Relaxed structures from a DFT study of interstitial O near the interface of Al2O3 on cation-terminated In0.5Ga0.5As(001)

They can include metastable forms and reference structures, such as a clean host or a free molecule. Learned potentials proposed many of the starting structures, and made any amorphous part.

A periodic cell (Al58As48Ga28H2In28O99, charge +2), relaxed in r2SCAN:
263
Lattice="11.849 0 0 0 11.7451 0 0.4268 0.5867 31.418" pbc="T T T"
Ga 9.136 3.225 0.042
O 7.9 10.649 0.118
Ga 2.642 3.271 0.219
In 11.423 6.676 0.28
In 6.15 0.098 0.441
Ga 2.891 9.185 0.808
Ga 8.73 9.159 0.807
As 4.324 4.722 1.499
As 7.615 1.958 1.568
As 10.254 4.771 1.638
As 1.589 1.617 1.834
As 7.403 7.383 1.798
As 1.557 7.484 1.816
As 4.392 10.662 1.937
As 9.867 10.368 2.619
Ga 9.147 0.871 3.132
In 5.881 3.31 3.084
In 0.107 3.362 3.071
Ga 3.117 6.081 3.193
In 5.782 8.908 3.248
Ga 8.859 6.031 3.267
Ga 2.954 0.286 3.367
In 0.11 8.949 3.468
O 6.669 10.421 4.504
As 4.426 1.754 4.64
As 1.789 4.595 4.631
As 7.518 4.579 4.707
As 8.459 10.671 4.681
As 10.498 2.004 4.751
As 10.37 7.343 4.759
As 4.303 7.519 4.797
As 1.69 10.5 4.81
In 5.869 0.124 6.056
In 11.93 0.285 6.193
Ga 3.092 3.159 6.181
Ga 8.925 3.181 6.211
In 0.171 5.935 6.215
In 6.008 6.091 6.207
Ga 9.202 8.852 6.29
Ga 2.991 8.999 6.274
As 7.6 1.536 7.517
As 1.715 1.718 7.646
As 7.617 7.571 7.65
As 4.437 4.601 7.657
As 10.327 4.581 7.683
As 1.667 7.5 7.689
As 4.41 10.443 7.665
As 10.432 10.473 7.679
Ga 3.07 0.233 9.117
In 6.057 3.074 9.061
Ga 3.078 6.063 9.132
Ga 9.002 6.096 9.119
Ga 8.986 11.912 9.098
In 11.944 3.13 9.17
In 0.129 9.001 9.192
In 6.031 9.023 9.167
As 7.629 4.604 10.526
As 10.34 1.633 10.579
As 4.439 1.688 10.569
As 1.68 4.654 10.584
As 4.443 7.509 10.588
As 10.351 7.53 10.606
As 1.713 10.514 10.582
As 7.634 10.492 10.594
Ga 3.057 3.186 12.007
Ga 9.008 3.176 12.016
Ga 3.048 8.996 12.001
In 6.072 0.265 12.06
In 6.074 6.066 12.08
In 11.962 6.098 12.126
Ga 8.978 8.992 12.056
In 11.951 11.943 12.101
As 4.426 10.465 13.374
As 1.673 1.785 13.477
As 7.649 1.784 13.501
As 4.43 4.61 13.494
As 10.372 4.59 13.55
As 10.329 10.436 13.51
As 7.664 7.535 13.573
As 1.688 7.619 13.56
Ga 3.095 11.991 14.747
Ga 3.079 6.096 14.938
In 6.016 9.1 14.914
Ga 9.015 12.008 14.894
In 5.989 3.166 15.031
In 11.955 3.183 15.12
Ga 9.038 6.031 15.069
In 11.831 8.965 15.092
As 1.629 10.691 16.202
As 4.508 1.448 16.335
As 7.478 10.752 16.298
As 4.516 7.536 16.387
As 10.39 1.548 16.496
As 7.666 4.526 16.529
As 1.785 4.699 16.48
As 10.39 7.414 16.683
Ga 2.926 9.049 17.405
Ga 8.783 9.113 17.497
Ga 3.091 2.908 17.622
In 6.455 6.441 17.793
In 0.463 0.477 18.024
Ga 8.905 2.806 17.996
O 1.536 8.012 18.134
In 6.103 0.395 18.285
In 0.517 6.194 18.293
O 7.398 8.172 18.383
O 1.637 2.133 18.576
O 7.866 1.5 18.918
O 4.359 3.351 18.926
H 9.687 3.694 18.997
O 2.833 10.034 19.07
O 8.769 10.183 19.108
O 3.392 6.049 19.491
O 4.352 0.724 19.589
Al 1.366 8.998 19.57
Al 7.244 9.318 19.745
O 5.751 10.276 19.651
O 0.758 4.648 19.751
Al 4.599 4.862 19.768
O 6.096 5.849 19.782
O 11.516 9.361 19.81
O 11.688 11.784 19.952
Al 1.18 2.977 20.058
Al 10.213 10.671 20.114
Al 4.059 10.809 20.128
O 11.828 6.993 20.46
Al 4.404 2.271 20.562
Al 8.043 1.504 20.74
O 11.495 2.529 20.806
O 6.305 2.233 20.889
O 2.29 8.347 20.933
Al 3.133 6.845 20.975
O 9.606 0.523 21.106
O 2.63 2.959 21.074
Al 0.503 5.545 21.233
O 7.23 8.244 21.187
Al 6.234 6.746 21.342
Al 11.036 8.373 21.322
O 4.785 4.056 21.359
O 9.626 9.58 21.408
O 8.598 3.132 21.484
Al 11.456 0.874 21.616
O 3.22 10.649 21.779
Al 10.329 3.319 21.923
Al 6.742 3.728 21.887
O 7.377 11.963 21.923
O 2.165 5.694 21.98
O 4.586 6.967 21.968
O 4.336 1.232 22.162
O 11.003 4.94 22.215
O 6.967 5.476 22.345
O 1.279 0.956 22.375
Al 3.11 4.11 22.417
Al 2.184 9.282 22.447
O 9.928 7.427 22.46
Al 8.529 8.594 22.487
O 0.365 9.092 22.512
Al 6.016 1.133 22.597
Al 9.01 11.536 22.802
Al 2.903 12.135 22.8
O 10.89 11.492 23.036
O 11.044 2.365 23.241
O 6.549 2.747 23.348
Al 10.328 6.06 23.462
O 1.646 3.782 23.6
O 2.914 8.136 23.617
O 4.193 4.792 23.678
O 8.589 10.006 23.668
Al 1.075 2.097 23.772
Al 3.845 6.599 23.77
O 7.635 7.731 23.829
Al 11.839 10.268 23.804
O 8.859 1.215 23.951
Al 7.326 6.026 24.022
O 1.825 10.374 24.051
O 8.998 5.218 24.227
O 2.833 1.318 24.341
O 6.189 0.516 24.379
O 11.789 6.397 24.432
Al 7.353 1.834 24.596
Al 1.226 5.145 24.712
O 5.309 6.839 24.724
Al 10.351 1.715 24.872
Al 2.44 9.024 25.073
Al 8.211 8.983 25.09
O 12.127 1.494 25.225
Al 5.08 4.705 25.214
O 6.844 4.832 25.24
O 2.671 5.978 25.249
O 11.063 9.608 25.243
O 6.39 9.587 25.393
O 9.503 7.617 25.548
Al 8.575 4.183 25.688
Al 11.438 7.813 25.679
Al 3.735 1.502 25.848
O 10.264 3.39 25.773
Al 6.104 11.267 25.84
O 4.669 3.069 25.945
Al 5.43 8.195 25.868
O 7.851 2.565 26.079
O 1.284 8.352 26.194
O 3.766 8.805 26.199
O 9.786 0.541 26.265
O 1.067 4.352 26.306
O 4.605 11.848 26.549
O 8.624 9.742 26.705
Al 10.318 10.552 26.695
Al 0.773 1.107 26.831
O 4.577 5.4 26.892
Al 2.655 5.157 27.001
Al 9.406 6.702 27.045
O 2.435 1.54 27.099
Al 11.445 3.723 27.068
O 11.169 6.639 27.051
O 6.601 7.52 27.08
O 12.116 11.243 27.095
O 8.775 5.078 27.242
O 6.976 12.08 27.205
Al 8.488 1.302 27.332
Al 2.628 8.137 27.564
Al 4.907 3.707 27.7
O 11.596 2.137 27.881
O 1.95 6.498 27.984
Al 7.657 8.871 28.027
Al 5.628 6.366 28.1
O 3.154 3.862 28.198
O 10.835 9.515 28.243
Al 5.441 12.151 28.332
Al 12.135 6.283 28.44
O 4.194 7.601 28.386
O 4.961 2.141 28.455
O 8.892 2.692 28.545
O 6.316 4.645 28.46
O 8.893 7.505 28.468
O 6.095 9.754 28.466
Al 12.225 10.473 28.639
Al 3.136 2.018 28.703
Al 8.06 4.25 28.684
O 11.753 4.573 28.675
O 1.974 9.568 28.663
O 9.247 12.075 28.799
Al 10.504 1.521 29.189
O 3.73 11.959 29.155
Al 5.216 8.59 29.415
Al 10.007 8.522 29.468
O 8.442 9.522 29.56
O 6.193 7.132 29.743
O 11.458 7.258 29.693
Al 3.056 10.498 29.713
Al 8.081 11.194 29.757
O 11.724 11.839 29.765
O 6.535 12.078 29.828
O 1.769 2.218 29.857
Al 0.646 3.602 29.971
O 8.34 4.795 30.404
O 10.914 2.744 30.559
O 4.185 9.403 30.566
H 4.146 3.185 30.731
O 1.49 4.653 31.089
O 10.432 8.873 31.236
O 2.112 10.779 31.191
In 1.052 0.815 31.303
In 6.879 6.158 31.402

A periodic cell (Al58As48Ga28H2In28O99, charge +1, net moment 1 μB), relaxed in r2SCAN:
263
Lattice="11.849 0 0 0 11.7451 0 0.4268 0.5867 31.418" pbc="T T T"
In 0.456 0.129 0.034
Ga 9.12 3.202 0.029
O 7.852 10.612 0.13
Ga 2.657 3.333 0.223
In 11.439 6.636 0.264
In 6.111 0.093 0.426
Ga 2.895 9.192 0.844
Ga 8.97 9.303 0.835
As 7.6 1.945 1.523
As 4.366 4.8 1.486
As 10.281 4.725 1.646
As 7.565 7.46 1.74
As 1.669 1.682 1.809
As 1.527 7.514 1.85
As 10.527 10.82 1.879
As 4.408 10.658 1.994
Ga 8.969 0.552 3.034
In 5.897 3.331 3.045
In 0.048 3.222 3.126
Ga 3.09 6.107 3.182
Ga 8.903 6.053 3.246
In 5.958 8.914 3.212
In 11.888 9.155 3.344
Ga 2.977 0.365 3.385
As 7.404 10.854 4.31
As 1.7 4.638 4.632
As 10.293 1.823 4.688
As 4.399 1.879 4.681
As 7.534 4.612 4.691
As 10.336 7.518 4.694
As 4.344 7.587 4.745
As 1.693 10.548 4.803
O 8.651 10.363 5.441
In 5.937 0.356 6.11
In 0.128 6.098 6.131
In 11.848 0.273 6.165
Ga 3.014 3.243 6.182
Ga 8.938 3.21 6.19
In 5.996 6.123 6.172
Ga 3.038 9.084 6.245
Ga 9.196 8.899 6.383
As 1.674 1.723 7.615
As 7.64 1.662 7.632
As 10.351 4.656 7.628
As 4.455 10.553 7.635
As 4.425 4.647 7.653
As 1.698 7.566 7.66
As 7.604 7.558 7.681
As 10.469 10.489 7.779
Ga 9.013 0.211 9.136
Ga 3.064 0.275 9.097
In 6.048 3.168 9.101
In 11.939 3.185 9.118
Ga 3.076 6.117 9.117
Ga 9.001 6.108 9.123
In 6.026 9.079 9.134
In 0.179 9.027 9.226
As 4.435 1.727 10.569
As 10.367 1.699 10.595
As 1.687 4.681 10.569
As 7.644 4.651 10.574
As 10.37 7.546 10.61
As 4.449 7.563 10.582
As 7.641 10.511 10.602
As 1.746 10.552 10.61
In 6.068 0.293 12.049
Ga 3.057 3.22 12.011
Ga 9.018 3.209 12.043
Ga 3.062 9.028 12.022
In 11.96 0.242 12.1
In 6.072 6.127 12.088
In 11.967 6.111 12.126
Ga 8.99 9.015 12.059
As 4.442 10.493 13.391
As 1.686 1.811 13.493
As 7.654 1.797 13.505
As 4.438 4.644 13.495
As 10.343 10.466 13.511
As 10.384 4.615 13.575
As 1.697 7.631 13.566
As 7.681 7.562 13.591
Ga 3.103 12.011 14.766
Ga 9.018 0.281 14.907
In 6.025 9.122 14.927
In 5.995 3.19 15.027
Ga 3.082 6.113 14.955
In 11.959 3.197 15.137
Ga 9.046 6.055 15.092
In 11.833 8.98 15.092
As 1.631 10.702 16.209
As 4.521 1.471 16.34
As 7.483 10.767 16.312
As 4.521 7.556 16.396
As 10.393 1.564 16.51
As 7.669 4.537 16.539
As 1.79 4.708 16.495
As 10.403 7.433 16.698
Ga 2.925 9.059 17.416
Ga 8.785 9.122 17.511
Ga 3.089 2.91 17.637
In 6.448 6.446 17.807
In 0.457 0.473 18.041
Ga 8.904 2.815 18.013
O 1.54 8.018 18.142
In 6.101 0.402 18.302
In 0.529 6.195 18.324
O 7.4 8.175 18.39
O 1.636 2.13 18.582
O 7.87 1.5 18.924
O 4.358 3.346 18.936
H 9.679 3.707 19.015
O 2.83 10.039 19.082
O 8.765 10.187 19.119
O 3.378 6.035 19.502
O 4.345 0.718 19.591
Al 1.367 9.001 19.582
O 5.748 10.272 19.659
O 0.753 4.633 19.765
Al 4.592 4.854 19.783
O 6.084 5.846 19.789
Al 7.243 9.316 19.758
O 11.513 9.347 19.815
O 11.691 11.772 19.966
Al 1.174 2.962 20.071
Al 10.213 10.662 20.128
Al 4.058 10.805 20.143
O 11.823 6.972 20.462
Al 4.401 2.261 20.575
Al 8.04 1.489 20.748
O 11.486 2.516 20.807
O 6.3 2.217 20.887
O 2.289 8.336 20.937
Al 3.122 6.829 20.989
O 9.602 0.506 21.11
O 2.627 2.942 21.081
O 7.22 8.229 21.189
Al 0.49 5.525 21.251
Al 11.03 8.354 21.326
O 4.778 4.038 21.367
Al 6.225 6.732 21.358
O 9.618 9.556 21.405
O 8.592 3.113 21.49
Al 11.448 0.868 21.642
O 3.22 10.631 21.791
Al 10.32 3.301 21.932
Al 6.735 3.704 21.901
O 7.369 11.936 21.911
O 2.154 5.676 21.989
O 4.577 6.945 21.976
O 4.332 1.208 22.164
O 10.987 4.922 22.226
O 6.954 5.453 22.349
O 1.278 0.937 22.38
Al 3.098 4.09 22.431
O 9.921 7.403 22.455
Al 8.522 8.568 22.488
O 0.363 9.068 22.509
Al 2.182 9.262 22.459
Al 6.011 1.098 22.605
Al 9.003 11.506 22.804
Al 2.9 12.115 22.814
O 10.885 11.456 23.029
O 11.036 2.321 23.231
O 6.545 2.709 23.349
Al 10.304 6.044 23.479
O 1.629 3.76 23.596
O 2.906 8.113 23.624
O 4.185 4.761 23.689
O 8.573 9.977 23.662
Al 1.074 2.071 23.786
Al 3.828 6.57 23.794
O 7.625 7.701 23.819
Al 11.831 10.237 23.808
O 8.854 1.182 23.944
Al 7.295 6.002 24.035
O 1.818 10.348 24.056
O 8.973 5.188 24.223
O 2.824 1.302 24.349
O 6.189 0.473 24.369
O 11.778 6.374 24.428
Al 7.348 1.792 24.6
Al 1.208 5.12 24.718
O 5.305 6.817 24.723
Al 10.336 1.684 24.886
Al 2.426 8.995 25.087
Al 8.192 8.951 25.087
O 12.114 1.461 25.224
Al 5.062 4.663 25.235
O 6.823 4.795 25.239
O 2.654 5.954 25.243
O 11.042 9.566 25.227
O 6.371 9.554 25.379
O 9.492 7.577 25.538
Al 8.56 4.151 25.69
Al 11.425 7.782 25.691
O 10.258 3.365 25.763
Al 6.093 11.233 25.842
Al 3.715 1.474 25.874
Al 5.414 8.168 25.88
O 4.649 3.037 25.959
O 7.847 2.534 26.067
O 1.266 8.326 26.201
O 3.749 8.768 26.209
O 9.767 0.508 26.266
O 1.056 4.315 26.299
O 4.588 11.812 26.532
O 8.605 9.709 26.687
Al 10.301 10.515 26.686
Al 0.758 1.059 26.833
O 4.55 5.37 26.899
Al 2.638 5.117 27.012
O 11.157 6.585 27.043
Al 9.393 6.667 27.042
O 2.413 1.502 27.114
Al 11.436 3.678 27.073
O 6.583 7.484 27.074
O 12.113 11.185 27.053
O 8.748 5.053 27.231
O 6.961 12.06 27.193
Al 8.473 1.282 27.355
Al 2.614 8.107 27.586
Al 4.876 3.673 27.728
O 11.569 2.085 27.86
O 1.933 6.463 27.975
Al 7.638 8.847 28.025
Al 5.611 6.344 28.117
O 3.121 3.822 28.206
O 10.827 9.466 28.206
Al 5.422 12.11 28.336
Al 12.122 6.222 28.439
O 4.175 7.572 28.404
O 6.063 9.725 28.435
O 4.93 2.101 28.463
O 8.838 2.678 28.531
O 6.288 4.623 28.465
O 8.873 7.475 28.455
Al 12.216 10.43 28.612
Al 3.097 1.963 28.745
Al 8.036 4.235 28.688
O 11.759 4.511 28.671
O 1.964 9.534 28.679
O 9.232 12.059 28.815
O 3.719 11.912 29.137
Al 10.546 1.441 29.205
Al 5.197 8.58 29.423
Al 9.996 8.486 29.451
O 8.438 9.507 29.522
O 6.194 7.131 29.735
O 11.442 7.197 29.676
Al 3.026 10.484 29.748
O 11.742 11.793 29.705
Al 8.07 11.166 29.779
O 6.515 12.035 29.816
O 1.739 2.145 29.912
Al 0.653 3.55 29.994
O 8.362 4.816 30.379
O 10.903 2.701 30.552
O 4.178 9.393 30.583
H 4.145 3.269 30.699
O 1.489 4.668 31.053
O 10.455 8.827 31.178
O 2.123 10.789 31.228
In 6.976 6.235 31.405

A periodic cell (Al58As48Ga28H2In28O99, charge +1, net moment 1 μB), relaxed in r2SCAN:
263
Lattice="11.849 0 0 0 11.7451 0 0.4268 0.5867 31.418" pbc="T T T"
In 6.486 5.556 0
Ga 9.117 3.134 0.101
O 7.822 10.633 0.108
Ga 2.694 3.312 0.246
In 11.391 6.662 0.343
In 6.043 0.072 0.413
Ga 2.929 9.153 0.833
Ga 8.682 9.193 0.825
As 4.406 4.683 1.537
As 7.607 1.769 1.618
As 10.268 4.691 1.67
As 1.748 1.627 1.832
As 1.648 7.368 1.779
As 7.426 7.36 1.784
As 4.431 10.586 2.019
As 11.138 10.812 1.971
O 9.391 10.379 2.253
In 11.875 3.109 3.101
In 5.934 3.216 3.108
Ga 8.643 0.172 3.237
Ga 3.112 5.973 3.224
Ga 8.891 6.029 3.252
In 5.912 8.869 3.335
Ga 3.037 0.294 3.426
In 0.321 8.907 3.433
As 10.248 1.605 4.567
As 1.645 4.547 4.633
As 4.461 1.763 4.748
As 7.546 4.57 4.698
As 10.297 7.554 4.662
As 4.3 7.48 4.785
As 7.468 10.417 4.769
As 1.774 10.492 4.877
Ga 8.942 3.086 6.121
In 11.923 6.067 6.126
In 5.955 0.218 6.25
In 11.873 0.232 6.152
Ga 3.017 3.168 6.181
In 5.993 6.053 6.205
Ga 8.964 9.021 6.177
Ga 3.06 9.003 6.319
As 1.651 1.688 7.624
As 10.316 4.577 7.578
As 7.594 7.559 7.634
As 10.31 10.492 7.634
As 7.604 1.678 7.658
As 4.376 4.61 7.66
As 1.635 7.526 7.667
As 4.413 10.481 7.735
Ga 3.006 0.226 9.125
Ga 8.968 0.212 9.124
In 5.998 3.159 9.127
In 11.915 3.158 9.112
Ga 3.027 6.081 9.119
Ga 8.974 6.072 9.065
In 11.891 9.02 9.123
In 6.027 9.014 9.172
As 4.389 1.693 10.575
As 10.334 1.679 10.588
As 1.646 4.655 10.575
As 7.609 4.654 10.561
As 4.403 7.522 10.588
As 10.319 7.519 10.575
As 1.63 10.509 10.57
As 7.62 10.499 10.602
In 6.038 0.27 12.047
Ga 3.023 3.194 12.006
Ga 8.982 3.196 12.022
Ga 2.996 9.007 11.982
Ga 8.962 8.992 12.043
In 6.04 6.106 12.094
In 11.931 6.107 12.105
In 11.92 11.967 12.101
As 4.384 10.475 13.365
As 1.647 1.796 13.49
As 7.62 1.789 13.498
As 4.403 4.622 13.494
As 10.303 10.446 13.509
As 10.348 4.61 13.557
As 1.657 7.622 13.558
As 7.643 7.56 13.587
Ga 3.071 12.001 14.751
Ga 3.053 6.104 14.936
In 5.984 9.122 14.907
Ga 8.987 12.016 14.892
In 5.965 3.175 15.023
In 11.931 3.198 15.12
Ga 9.013 6.044 15.073
In 11.808 8.976 15.084
As 1.607 10.696 16.209
As 4.492 1.455 16.338
As 7.455 10.759 16.307
As 4.496 7.548 16.384
As 10.367 1.559 16.497
As 7.639 4.533 16.533
As 1.766 4.706 16.489
As 10.372 7.425 16.688
Ga 2.909 9.056 17.406
Ga 8.764 9.119 17.501
Ga 3.079 2.915 17.627
In 6.43 6.452 17.795
In 0.441 0.489 18.024
Ga 8.887 2.818 17.997
O 1.529 8.013 18.147
In 6.094 0.402 18.285
In 0.495 6.201 18.298
O 7.383 8.176 18.394
O 1.63 2.135 18.584
O 7.86 1.503 18.925
O 4.351 3.351 18.935
H 9.666 3.705 19.002
O 2.828 10.036 19.078
O 8.763 10.182 19.118
O 3.396 6.05 19.501
O 4.347 0.724 19.597
Al 1.365 9 19.581
O 5.744 10.273 19.668
O 0.755 4.65 19.759
Al 4.6 4.861 19.776
O 6.096 5.848 19.791
Al 7.237 9.319 19.758
O 11.515 9.361 19.825
O 11.682 11.785 19.956
Al 1.176 2.979 20.066
Al 10.21 10.668 20.122
Al 4.055 10.808 20.135
O 11.82 6.991 20.468
Al 4.4 2.27 20.57
Al 8.042 1.501 20.745
O 11.491 2.53 20.813
O 6.303 2.23 20.896
O 2.289 8.346 20.943
Al 3.133 6.844 20.984
O 9.604 0.521 21.115
O 2.627 2.96 21.084
Al 0.5 5.545 21.241
O 7.229 8.24 21.199
Al 11.035 8.372 21.334
O 4.784 4.053 21.367
Al 6.233 6.743 21.352
O 9.622 9.576 21.416
O 8.597 3.13 21.491
Al 11.453 0.873 21.623
O 3.218 10.647 21.788
Al 10.327 3.319 21.932
Al 6.741 3.724 21.897
O 7.377 11.958 21.927
O 2.163 5.694 21.986
O 4.586 6.966 21.978
O 4.335 1.228 22.167
O 11.002 4.939 22.227
O 1.278 0.955 22.378
Al 3.107 4.111 22.427
O 6.966 5.472 22.355
O 9.93 7.424 22.474
Al 8.529 8.589 22.499
O 0.367 9.085 22.52
Al 2.184 9.279 22.458
Al 6.016 1.128 22.603
Al 9.011 11.528 22.811
Al 2.902 12.134 22.806
O 10.893 11.481 23.037
O 11.042 2.359 23.246
O 6.551 2.74 23.354
Al 10.328 6.057 23.48
O 1.645 3.781 23.609
O 2.915 8.134 23.627
O 4.192 4.792 23.686
O 8.589 9.999 23.679
Al 1.074 2.095 23.777
Al 3.845 6.599 23.784
O 7.642 7.721 23.841
Al 11.839 10.259 23.814
O 8.864 1.207 23.958
Al 7.331 6.017 24.034
O 1.825 10.369 24.06
O 8.998 5.206 24.234
O 2.832 1.318 24.344
O 6.195 0.506 24.377
O 11.79 6.39 24.449
Al 7.357 1.826 24.601
Al 1.226 5.139 24.73
O 5.311 6.834 24.736
Al 10.351 1.716 24.887
Al 2.443 9.021 25.087
Al 8.219 8.969 25.105
O 12.127 1.491 25.225
Al 5.08 4.71 25.224
O 11.059 9.586 25.243
O 6.846 4.827 25.251
O 2.671 5.975 25.261
O 6.397 9.576 25.402
O 9.507 7.594 25.569
Al 8.579 4.18 25.708
Al 11.443 7.801 25.703
O 10.272 3.394 25.784
Al 6.111 11.258 25.84
Al 3.734 1.505 25.854
O 4.67 3.07 25.945
Al 5.44 8.185 25.889
O 7.86 2.559 26.078
O 1.29 8.347 26.207
O 3.773 8.799 26.206
O 9.791 0.532 26.273
O 1.066 4.352 26.322
O 4.608 11.845 26.541
O 8.638 9.729 26.712
Al 10.328 10.541 26.698
Al 0.775 1.098 26.831
O 4.58 5.4 26.901
Al 2.651 5.158 27.02
O 2.435 1.538 27.1
Al 11.446 3.724 27.094
O 11.181 6.634 27.083
Al 9.416 6.693 27.077
O 6.626 7.499 27.082
O 12.138 11.217 27.051
O 6.98 12.077 27.198
Al 8.496 1.297 27.346
O 8.779 5.071 27.265
Al 2.643 8.132 27.58
Al 4.904 3.707 27.704
O 11.592 2.126 27.869
O 1.951 6.5 28.007
Al 7.683 8.856 28.043
Al 5.647 6.353 28.111
O 3.152 3.861 28.198
O 10.857 9.505 28.244
Al 5.43 12.161 28.317
O 4.951 2.14 28.447
O 4.214 7.593 28.388
O 8.884 2.68 28.537
O 6.322 4.632 28.462
Al 12.137 6.286 28.488
O 8.916 7.501 28.501
O 6.124 9.724 28.468
Al 0.412 10.462 28.605
Al 3.126 2.02 28.712
Al 8.062 4.227 28.71
O 11.764 4.568 28.704
O 2.005 9.562 28.666
O 9.251 12.068 28.814
O 3.729 11.954 29.146
Al 10.551 1.473 29.198
Al 5.24 8.573 29.427
Al 10.029 8.543 29.504
O 8.468 9.528 29.561
O 11.457 7.27 29.74
Al 3.081 10.491 29.734
O 11.782 11.83 29.693
O 6.208 7.107 29.75
Al 8.06 11.192 29.754
O 6.512 12.073 29.799
O 1.759 2.213 29.857
Al 0.651 3.599 30.014
O 8.333 4.726 30.445
O 10.921 2.709 30.568
O 4.227 9.402 30.573
H 4.146 3.227 30.692
O 1.517 4.652 31.108
O 2.167 10.767 31.218
In 1.058 0.799 31.317
O 10.443 8.926 31.293
